{"compound": "InYAl₂N₄", "space_group": "P-42m", "method": "PBE", "harmonic average of the effective mass of holes over crystal directions [m₀]": 1.383}
{"compound": "VW₇N₈", "space_group": "P3m1", "system": "uniaxial strain ∥ [0001]: +1.5%", "method": "PET-MAD-S 1.6 (machine-learned potential)", "energy relative to the unstrained structure [meV per atom]": 3.268, "σ (uniaxial, tension positive) [GPa]": 7.213}